BaTiO3 (perovskite, 8 f.u. cell, 6 Ca in place of Ba, 6 Hf in place of Ti), one quasi-random cell, stress-free, space group Cc by r2SCAN+rVV10 (remark: not checked against measurements) → VBM O fraction 0.94, VBM Hf fraction 0.05, normalized projection of the CBM onto Ti atoms 0.69, normalized projection of the CBM onto Hf atoms 0.18, normalized projection of the CBM onto O atoms 0.08
gas-phase ZrF4 + GeH4 ligand-exchange product complex before dissociation into ZrHF3 and GeH3F, singlet by PBE0-D3(BJ)//ωB97X-D3(BJ) (remark: not checked against measurements) → H − H(separated reactants) at 298 K 114.7 kJ/mol
atomic N adsorbed on GaN(0001), with H on three in four of the top Ga atoms, coverage 0.95 per nm², reacted: NH2 (with H2 from the surface, on Ga) by RPBE-D3//r2SCAN+rVV10 (remark: not checked against measurements; the slab has an unscreened polarization field; other products may be lower) → adsorption energy of the reacted state relative to the gas-phase molecule (negative if exothermic) -4.95 eV
Ru(0001), with a quarter layer of O in hcp hollows (2×2), surface Ru atom (bonded to 9 Ru, and to 2 C and Co of the adsorbate; 1.0 Å below the adsorbate-free surface's top heavy atom) beside reacted dicobalt hexacarbonyl tert-butylacetylene (split into C12H9Co2O6 (on O and Ru) and H (on Ru)), coverage 0.57 per nm² by r2SCAN on r2SCAN+rVV10 geometries (remark: other products may be lower) → Bader charge on Ru in the ground state 0.11 e, Bader charge of Ru with the core hole (hole charge included) -0.19 e
NiSi2, (597) surface, fluorite structure, unreconstructed, terrace ending in a whole Si-Ni-Si layer, vicinal to (111), second lowest-energy edge termination in PBEsol at midway chemical potentials, whose least coordinated atom is Si with 5 neighbours, with 1 more Si atom per period than the crystal and its terraces would have by r2SCAN+rVV10 on rescaled PBEsol geometries (remark: not checked against measurements) → specific surface energy (chemical potentials midway between the pure elements' limits) 1.54 J/m2
amorphous gallium-zinc oxide (1:1 Ga:Zn), O atom (bonded to 1 Ga and 2 Zn; 3.62 Å from the defect) at interstitial H (charge -1; as H on metal; nearest metals Zn at 1.7 Å, Zn at 1.8 Å, Zn at 2.3 Å, Zn at 2.4 Å and Zn at 2.7 Å) by r2SCAN (remark: not checked against measurements; a learned potential made the glass; usually not the lowest form at this charge; includes a lasting rearrangement of the glass; without the cell's charged background, about 0.2 eV higher per unit of positive charge; with the core hole its sign may differ) → initial-state ΔBE(O 1s) vs. the O mean in the defect-free film -0.34 eV, initial-state ΔBE(O 1s) vs. the same atom without the defect -0.12 eV
monolayer HfSSe on monolayer ZrS2, S-Hf-Se from the bottom, in AbC BcA stacking, sites lettered from the bottom, anions in capitals, strained to a common lattice by rev-vdW-DF2 with spin-orbit coupling (remark: not checked against measurements) → computed electronic band gap 0.23 eV
Zn_n cluster (n = 2) on silylated α-cristobalite SiO2(101) (OSiMe3 coverage 2.4 nm⁻², OH coverage 2.4 nm⁻²), lowest form found, unreacted with the surface by r2SCAN+rVV10 (remark: this method missed its lab check; an atom lies within the surface; may include a change of the surface itself; includes the cost of raising sunken adatoms to the surface; the flat form isn't level) → energy per atom to break the cluster up completely into isolated adatoms on the surface 0.01 eV, single-atom removal energy, referenced to an isolated adatom on the surface 0.02 eV